HSE06 with spin–orbit coupling predicts that conduction-band electrons in LaInF$_6$ in Fm$\bar{3}$m, cubic has a 600 K Seebeck coefficient when doped to 1e+18 carriers per cubic centimeter of -535 uV/K, a 600 K Seebeck coefficient when doped to 1e+19 carriers per cubic centimeter of -338 uV/K, a 600 K Seebeck coefficient when doped to 1e+20 carriers per cubic centimeter of -156 uV/K and a 600 K Seebeck coefficient when doped to 1e+21 carriers per cubic centimeter of -43 uV/K.